formula & theory & number of 4p electrons per rubidium atom in filled states & centroid of the occupied Rb 4p PDOS (E$_{VBM}$ = 0) [eV] & number of 3d electrons per manganese atom in filled states & centroid of the occupied Mn 3d PDOS (E$_{VBM}$ = 0) [eV] & number of 1s electrons per hydrogen atom in filled states & centroid of the occupied H 1s PDOS (E$_{VBM}$ = 0) [eV] \\
\hline
Tutton salt Rb$_{2}$Mn(SeO$_{4}$)$_{2}$·6H$_{2}$O & r2SCAN+U & 6.0 & -9.72 & 5.2 & -1.92 & 0.4 & -8.15 \\